DFT results

According to SCAN, W3IrPt2 in P4/mmm (remark: doubtful: it includes the strain energy of another functional's geometry) has a formation enthalpy of -0.28 eV atom⁻¹.
At the hybrid DFT (HSE06) level, Na$_3$PS$_3$ in R3m shows a calculated E$_g$ of 3.39 eV.